DFT results

r2SCAN+U+rVV10 predicts that LiMnTiI6 in R3 has an enthalpy of formation of -1.01 eV atom⁻¹.